Task: estimate the HSE06-D3(BJ)//r2SCAN+rVV10 result for the reaction C4H9S* → C4H8 + S* + H* at a full inhibitor layer of butanethiol (bound by BuSH + OH* → C4H9S* + H2O; 3.8 per nm²) on HfO2(-111) (monoclinic, hydroxylated, terminal OH 2.3/nm², bridging OH 2.3/nm²) (1.31 nm² cell) (remark: r2SCAN+rVV10 missed its lab check on layers' densities and losses).
Answer: activation barrier 2.95 eV, reaction energy (to the adsorbed products) 2.01 eV, reaction energy (to the separated products) 2.75 eV and desorption energy of the gaseous product 0.74 eV